Computed values

With PBE0, we obtain for a calcium–zinc defect pair ($\mathrm{Ca_{Al}}$–$\mathrm{Zn_{Al}}$) in sapphire (Al$_2$O$_3$) (remark: the host may rearrange around Ca_Al–Zn_Al(+2); the host may rearrange around Ca_Al–Zn_Al(+1)) a trap level E$_t$ − E$_v$ (2+/+) of 0.64 eV.

With HSE06, we obtain for the selenium self-interstitial ($\mathrm{Se_{i}}$) in ordered Mg$_{0.25}$Zn$_{0.75}$Se (P-43m) (remark: further charges may be stable) a trap level E$_t$ − E$_v$ (2+/0) of 0.45 eV and a trap depth E$_c$ − E$_t$ (2+/0) of 2.19 eV.

Calculations on the (100) face of Ni$_2$Te$_3$O$_8$ (C2/c) (half a layer of O termination above half a layer of Te, half a layer of O and O, from the bulk band edges) with HSE06 yield a valence band maximum below the vacuum level of 6.33 eV.

With r²SCAN+U, we obtain for the (10-10) face of MnInO$_3$ (P6$_3$/mmc) (MnO$_2$ termination above In$_2$O$_2$) an occupied surface-state level above the bulk VBM of 0.19 eV and a half the trace of the surface stress tensor (tensile positive) of 1.0 N/m.

With r2SCAN, we obtain for a neutral oxygen vacancy ($\mathrm{V_{O}}$) in ordered Sr$_{0.5}$Ca$_{0.5}$O (R-3m) (O-rich regime) an unrelaxed defect formation energy of 7.21 eV and a change in net magnetisation of 0.0 μB.

With r²SCAN with HSE06 band edges, we obtain for an aluminum vacancy ($\mathrm{V_{Al}}$) in wurtzite AlAs (at the chemical potential limit most favorable to the defect) (remark: further charges may be stable) a ΔH$_f$ (E$_F$ = E$_{VBM}$ + E$_g$/2) of 2.47 eV.

Calculations on the (110) face of CdSb$_2$ (Pna2$_1$) (Cd termination above CdSb$_2$, from the bulk band edges) with HSE06 yield a valence band maximum below the vacuum level of 4.73 eV.

With r²SCAN with HSE06 band edges, we obtain for Al on Nb's site in Ba2AlNbO6 (Fm-3m) (remark: further charges may be stable) an emission FWHM at 300 K for electron capture in charge state -1 of 0.60 eV.

With r²SCAN with HSE06 band edges, we obtain for tungsten incorporated on the tantalum sublattice ($\mathrm{W_{Ta}}$) in sulvanite-type Cu$_3$TaS$_4$ a ZPL for capture of a valence-band hole (initial charge state 0) of 1.82 eV, a Franck-Condon shift d$_{FC}$ for capture of a hole by a center of charge 0 of 0.07 eV, a PL peak position for radiative hole capture by the 0 charge state of 1.76 eV and an emission bandwidth at 300 K for hole capture by a center of charge 0 of 0.14 eV.

With r²SCAN+rVV10, we obtain for the (102) face of chalcostibite-type CuSbSe$_2$ (Se termination above 2 Cu) a surface formation energy of 0.48 J/m².

With HSE06, we obtain for the (0001) face of NiGa$_2$Se$_4$ (P-3m1) (Se termination above Ga, from the bulk band edges) a valence band maximum below the vacuum level of 5.25 eV.

With HSE06, we obtain for the (10-1) face of Cu$_4$Ga$_3$AlSe$_8$ (P1) (Cu$_2$Ga$_2$Se$_4$ termination above Cu$_2$GaAlSe$_4$, from the bulk band edges) a valence band maximum below the vacuum level of 5.69 eV.

Calculations on a tin vacancy ($\mathrm{V_{Sn}}$) in Be$_2$Sn$_2$As$_3$P (C2) (at the chemical potential limit most favorable to the defect) with r²SCAN with HSE06 band edges yield a ΔH$_f$ (E$_F$ = E$_{VBM}$ + E$_g$/2) of 2.06 eV.

Calculations on a random alloy of CoPt$_x$Sn$_{1-x}$F$_6$ (x = 0.75) (R-3) with r²SCAN+U yield a mean nearest-neighbour Pt–F distance of 1.95 angstrom and a mean nearest-neighbour Sn–F distance of 1.97 angstrom.

Calculations on Mg on Al's site in MgAl2O4 spinel (Fd-3m) (in the growth that favours it most) with r²SCAN with HSE06 band edges (remark: further charges may be stable) yield a ΔE$_f$(q = +1) with the Fermi energy at the VBM of 2.18 eV, a ΔE$_f$(q = 0) with the Fermi energy at the VBM of 1.72 eV and a ΔE$_f$(q = -1) with the Fermi energy at the VBM of 3.39 eV.

With r2SCAN, we obtain for a fluorine–fluorine defect pair ($\mathrm{F_{i}}$–$\mathrm{F_{i}}$) in 4H-SiC (P6$_3$mc) a metastable trap level E$_t$ − E$_v$ (+/0) of -0.18 eV, a metastable trap level E$_t$ − E$_v$ (0/−) of 1.48 eV and a metastable trap level E$_t$ − E$_v$ (−/2−) of 1.69 eV.